First-principles data

Calculations on NbCl5* + SiI3* -> NbCl4* + SiClI3* on Si-terminated NbSi2 (10-12) with rev-vdW-DF2 (remark: this method puts whole depositions too far uphill) yield a reaction energy with each species adsorbed separately of 0.78 eV.
With a collision-limit estimate on r2SCAN-D4//PBE0-D3(BJ), we obtain for the gas-phase reaction YCl3(PMe3) → YCl3 + PMe3 (remark: not checked against measurements) a log10 of the upper limit to the high-pressure-limit rate constant (s⁻¹) at 200 °C of 2.3, a log10 of the upper limit to the high-pressure-limit rate constant (s⁻¹) at 300 °C of 5.1 and a log10 of the upper limit to the high-pressure-limit rate constant (s⁻¹) at 400 °C of 7.0.
With r2SCAN + Landauer transport, we obtain for Mn_Al substitution at the Σ3 (111)[1-10] STGB in CsCl-type NiAl (1.76 solute atoms per nm²) (remark: this method missed its lab check on pure metals' clean boundaries; what a magnetic solute adds depends strongly on the functional; may not be converged) a specific resistance of the spin-up channel of 1.45 fΩ m² and a spin-down specific resistance of 1.84 fΩ m².
Calculations on the reaction SiH2(g) + H* → SiH3* (insertion in a surface bond) at a surface Si atom on H-covered Si(001)-2×1, with one Ge atom just under the site (2.36 nm² cell) with ωB97M-V//r2SCAN+rVV10 (remark: not checked against measurements; a structure isn't fully relaxed) yield an energy change on going from the separated reactants to the product of -2.67 eV.
Calculations on interstitial C in zinc-blende InSb in F-43m (with the pure elements as reservoirs) with r2SCAN+rVV10 with HSE06 band edges (remark: an unsure finite-size correction; a lower state may be missing; not checked against measurements) yield a midgap formation energy of 4.67 eV and an equilibrium charge state for a mid-gap Fermi level of 1 e.
With scalar-relativistic ωB97M-V, we obtain for an isolated pair of neutral F and Xe atoms (lowest electronic state found, head-on collision, by centre-of-mass energy) (remark: not checked against measurements) a classical turning point at 1 eV of 1.820 angstrom, a classical turning point at 3 eV of 1.651 angstrom, a classical turning point at 10 eV of 1.420 angstrom, a classical turning point at 30 eV of 1.198 angstrom, a classical turning point at 100 eV of 0.956 angstrom and a classical turning point at 300 eV of 0.725 angstrom.
Calculations on interstitial H in amorphous In-Ga-Zn-O with an In:Ga:Zn atomic ratio of 5:1:3 (mean over 7 sites with 2 In around the site) with hybrid DFT (HSE06) (remark: a learned potential made the glass; not checked against measurements; in r2SCAN it would probably ionise first at some sites; a larger cell would probably lower r2SCAN's barrier at some sites) yield an Ea,min of a single metal-to-metal H hop, q = -1 of 0.81 eV.
With r2SCAN+rVV10//rev-vdW-DF2, we obtain for the reaction Co(Me-amd)2(g) → Co(s) + 2 CH3CN(g) + 2 HCN(g) + H2(g) + 2 CH4(g) (Me-amd: N,N'-dimethylacetamidinate) (remark: this method missed its lab check, putting depositions too far uphill) a reaction energy without zero-point or thermal corrections of 3.00 eV, a thermodynamic driving force as ΔG of reaction at 200 °C, each gas at 1 bar of -1.68 eV, a thermodynamic driving force as ΔG of reaction at 300 °C, each gas at 1 bar of -2.52 eV and a thermodynamic driving force as ΔG of reaction at 400 °C, each gas at 1 bar of -3.35 eV.
Calculations on the gas-phase reaction ZnMe(NEtMe) → ZnMe(NHMe) + C2H4 with PBE0-D3(BJ) (remark: not checked against measurements) yield a Δ‡H at 298 K (one step) of 256.2 kJ mol⁻¹ and a one-step activation entropy at 298 K and 1 bar of 0 J/(mol K).
With rev-vdW-DF2//r2SCAN+rVV10, we obtain for HBr/a-InGaZnO4 (coverage 1.7 nm⁻², clean starting surface) (1.16 nm² cell) (remark: a rebuilt layer, which a real surface needn't reach; one patch of a glass that a learned potential made) a change in the vacuum level from the unmodified surface, with potentials aligned deep in the slab of 0.11 eV.
Calculations on P on N's site in wurtzite GaN in P63mc (charge +1, spin 1/2, about C1 symmetry, nucleus: N with 4 Ga at 1.93 to 1.97 Å, 3.2 Å from the atom with the most spin) with hybrid DFT (HSE06) yield a principal component of A(¹⁴N) with the smallest absolute value of 1.78 MHz, a nitrogen-14 hyperfine interaction tensor eigenvalue with the middle absolute value of 1.80 MHz, a principal ¹⁴N hyperfine coupling constant of largest magnitude of 16.4 MHz and a core polarisation term of the ¹⁴N isotropic HFCC of -5.00 MHz.
With ωB97M-V//ωB97X-D3(BJ), we obtain for the reactant complex of the gas-phase oxidative addition Ni(CO)3 + Si2H6 → Ni(SiH3)2(CO)3 (singlet) (remark: not checked against measurements) a H_rel (298 K, separated reactants as zero) of -38.4 kJ mol⁻¹.
Calculations on monoclinic (P21/c) Hf0.5Zr0.5O2 with Al on 12.5% of the cation sites and compensating vacancies on 3.12% of the O sites (clamped to the polar phase's (001) plane at +2% biaxial strain, in its own lowest orientation, one quasi-random Hf14Zr14Al4O62 cell) with r2SCAN+rVV10 yield an effective coordination number (ECN) of Al of 5.3, a mean bond length around Al of 1.905 angstrom, an effective coordination number (ECN) of Hf of 6.4, a mean bond length around Hf of 2.111 angstrom, an effective coordination number (ECN) of Zr of 6.4 and a mean bond length around Zr of 2.126 angstrom.
With PBE0-D3(BJ)//ωB97X-D3(BJ), we obtain for the gas-phase dissociative electron attachment e⁻ + Si(SH)4 → Si(SH)3⁻ + SH (remark: not checked against measurements) a thermochemical reaction threshold ΔE(0 K) of 1.45 eV.
Calculations on the reaction Al* + F* + Hhfac(g) → Al(hfac)* + HF(g) at a top Al atom (originally bonded to 5 F) on amorphous AlF3 (1.39 nm² cell) with HSE06-D3(BJ)//r2SCAN+rVV10 (remark: not checked against measurements; one site of one small amorphous model) yield a ligand uptake energy (negative = exothermic) of -0.31 eV.
Calculations on C on Si's site next to O on C's site in 3C-SiC in F-43m (in its lowest form at each charge) with DFT (r2SCAN) (remark: not checked against measurements) yield a P_min (q = +2, EF at VBM), lowest principal value of the elastic dipole tensor Pij (P > 0 for expansion) of -20.5 eV, an intermediate principal value of the force dipole tensor (elastic dipole, positive for dilation of the crystal) in the +2 charge state, EF at the valence band top of -20.5 eV and a largest principal value of the elastic dipole tensor in charge state +2 with the Fermi level at the VBM (positive for lattice expansion) of 4.7 eV.
With r2SCAN+rVV10, we obtain for the band of the scissor of PH2 bonded to Si (one mode per cell) at the reacting site after the step PH3(g) → PH2* + H* (at two neighbouring top atoms (bare Si and bare Si)) on otherwise H-terminated Si(111) (1.2 nm² cell) (remark: the product may have lower forms) a harmonic wavenumber of 1075 cm⁻¹ and a harmonic wavenumber with deuterium substituted for hydrogen of 772 cm⁻¹.
With transition-state theory on rev-vdW-DF2 on r2SCAN+rVV10 geometries, we obtain for one CO molecule in amorphous SiO2 with one OH group to six Si (modelled as Si36O75H6) (remark: not checked against measurements; the glass is a bond-switching model; uncertain by an order of magnitude or more; a real film may be far more permeable; in some cells one of the path's saddles is unconfirmed, so the barrier may be too low, or what the saddle joins is unconfirmed, or the top is approximate, as no saddle converged) a log10 permeability in mol/(m s Pa) at 25 °C (dilute-gas limit, median of 5 cells) of -26.4, a log10 permeability in mol/(m s Pa) at 200 °C (dilute-gas limit, median of 5 cells) of -22.1 and a log10 permeability in mol/(m s Pa) at 400 °C (dilute-gas limit, median of 5 cells) of -19.9.
Calculations on the gas-phase oxidative addition MoCp2 + CH4 → MoH(CH3)Cp2 with PW6B95-D3(BJ)//ωB97X-D3(BJ) (remark: the same calculation in ωB97M-V missed its lab check on activation energies) yield an enthalpic barrier at 298 K from infinitely separated reactants along the triplet reaction path of 164.1 kJ mol⁻¹.
Calculations on the gas-phase reaction e + OCH3 → HCHO + H⁺ + 2e (parent molecule: methoxy radical) with ωB97M-V//ωB97X-D3(BJ) (remark: not checked against measurements) yield a thermochemical reaction threshold ΔE(0 K) of 14.40 eV.
Calculations on Si substituting for Mo in free-standing monolayer 2H-MoTe2 with hybrid DFT (HSE06) yield a highest stable charge state of 1 e and a most negative stable charge state of -1 e.
With ωB97M(2) with measured sublimation enthalpies, we obtain for the reaction Rh(CH2CHCH2)3(g) + 6 chd(g) → Rh(s) + 6 C6H6(g) + 3 CH3CHCH2(g) + 9/2 H2(g) (chd: 1,3-cyclohexadiene) (remark: the same calculation in ωB97M-V missed its lab check) a ΔrH(298 K) of -3.27 eV.
With HSE06 on r2SCAN geometries, we obtain for a Ga atom (with a share of the trapped electrons; neighbours O at 1.86, 1.89 and 1.90 Å; nearest metal Zn at 2.66 Å; 1.41 Å from the defect) at an O vacancy (charge 0; the missing O was bonded to 2 Ga and 1 Zn; nearest metals Ga at 1.4 Å, Ga at 1.6 Å, Zn at 1.7 Å, Ga at 3.1 Å and Ga at 3.5 Å) in a-InGaZnO (In:Ga:Zn = 1:1:4) (remark: such values missed their lab check; a learned potential made the glass) a quadrupole interaction constant C_Q of the ⁷¹Ga nucleus of 11.4 MHz and an asymmetry parameter of the nuclear quadrupole interaction of 0.44.
With optB88-vdW//rev-vdW-DF2, we obtain for AlHI2 on Al/Co-terminated CoAl(110) (remark: the same calculation in rev-vdW-DF2 missed its lab check; an adsorbate has partly split; some starts fell apart, so it may be short-lived) an adsorbate binding energy (negative = attractive) of -3.26 eV and a formation energy referenced to solid Al and gas-phase HI and H2 of -4.90 eV.
With DD-r2SCAN + one-dimensional multiphonon theory with HSE06 coupling, we obtain for W on Hf's site in HfZrO4 in Pc (net spin 2 μB at charge 0 and 3 μB at charge -1) (remark: from an extrapolated curve; such values missed their lab check badly, and real capture can be far faster) an electron-capture cross section of the 0 charge state at 300 K, direct multiphonon process of 1e-15 cm².
Calculations on CCCHCHCC adsorbed on Mo(111) with optB88-vdW//rev-vdW-DF2 (remark: the same calculation in rev-vdW-DF2 missed its lab check) yield a ΔE_form (ref. CH4(g) and H2(g)) of 5.03 eV.
With r2SCAN on r2SCAN+rVV10 geometries, we obtain for a surface Cu atom (bonded to 9 Cu, and to N of the adsorbate; 0.1 Å above the adsorbate-free surface's top heavy atom; one of 3 alike) beside reacted FNO (split into F (on Cu) and NO (on Cu)) on clean Cu(111) (coverage 1.14 per nm²) (remark: other products may be lower) an initial-state Bader charge of Cu (no core hole) of 0.16 e, a Bader charge of Cu with the core hole (hole charge included) of 0.62 e and a max–min spread in initial-state Cu 2p3/2 chemical shifts among like atoms of 0.06 eV.
Calculations on a wurtzite-phase Al0.67Sc0.33N(0001) layer between two molybdenum (110) contacts held at the same potential (8 cation planes thick, ordered alloy with zigzag chains of the rarer cation, bcc Mo strained to fit the film, abrupt single-domain model, with 1 N added for each outermost cation at its top interface, at the top electrode) with PBEsol on r2SCAN+rVV10 geometries (remark: the same calculation in r2SCAN+rVV10 missed its lab check; an electrode reconstructed; includes any change in the interface's bonding) yield a change in electron Schottky barrier height on polarization reversal (P away from minus toward the electrode) of 0.05 eV.
With rev-vdW-DF2, we obtain for SiH3F(ads) → SiH2F(ads) + H(ads) on CoSi(100) with mixed Co/Si termination (remark: not checked against measurements) a reaction energy with each species adsorbed separately of -0.38 eV.
With optB88-vdW//rev-vdW-DF2, we obtain for B2 adsorbed on Al/Ir-terminated IrAl(110) (remark: the same calculation in rev-vdW-DF2 missed its lab check) a ΔE_form (ref. BH3(g) and H2(g)) of -0.87 eV.
With transition-state theory on r2SCAN+rVV10, we obtain for the reaction HfCl4 → HfCl3* + Cl* at a full inhibitor layer of methanesulfonic acid (bound by MeSO3H → CH3SO3* + ½ H2; 5.7 per nm²), less one molecule per cell, on clean Ru(0001) (1.57 nm² cell, gas at 10 Pa) (remark: not checked against measurements; a lower path may exist; from a constrained structure, not a true saddle; includes a rearrangement of the surface; the inhibitors move aside, over an unknown barrier; the top may be a constrained point on the way into the layer; with estimated vibrations) a log10(A / s⁻¹) for the reaction from the adsorbed state at 250 °C of 12.6 and a log10 of the rate constant from the adsorbed state in s⁻¹ at 250 °C of 0.9.
Calculations on Ti at the coincidence interface of Mo(110) with Si-terminated 3C-SiC(111) (substituting for Mo 1.0 Å from the interface plane, one solute atom per 0.84 nm², matched at 6:5 surface cells, rotated by 19.5°, SiC strained by 2.3% and 0.2%) with DFT (r2SCAN) (remark: not checked against measurements; an idealized interface, with no sites tried inside the SiC) yield an E_seg relative to a substitutional site in bulk Mo (negative if bound) of -0.17 eV.